Calculated properties

ωB97M(2) with measured sublimation enthalpies and rev-vdW-DF2's formation energy of the solid predicts that the reaction RhH(PF3)4(g) + 2 Al(CH3)2Cl(g) → RhAl(s) + Al(CH3)Cl2(g) + 4 PF3(g) + 2 CH3(g) + CH4(g) (remark: the same calculation in ωB97M-V missed its lab check) has a change in enthalpy on reaction, ΔH, at 298 K of 3.11 eV. ωB97M-V with measured sublimation enthalpies predicts that the reaction RuCl2(CO)3(g) → Ru(s) + Cl2(g) + 3 CO(g) (remark: this method missed its lab check) has a change in enthalpy on reaction, ΔH, at 298 K of 2.52 eV. ωB97M(2) with measured sublimation enthalpies predicts that the reaction Ir(C2H4)2Cp(g) + 5/2 H2(g) → Ir(s) + 9/2 C2H4(g) (remark: the same calculation in ωB97M-V missed its lab check) has a change in enthalpy on reaction, ΔH, at 298 K of 0.86 eV. CCSD(T) with measured sublimation enthalpies and rev-vdW-DF2's formation energy of the solid gives the reaction 5 AlH3(N(CH3)3)(g) + TiF4(g) → Al3Ti(s) + 2 AlHF2(g) + 5 N(CH3)3(g) + 13/2 H2(g) a change in enthalpy on reaction, ΔH, at 298 K of -0.61 eV.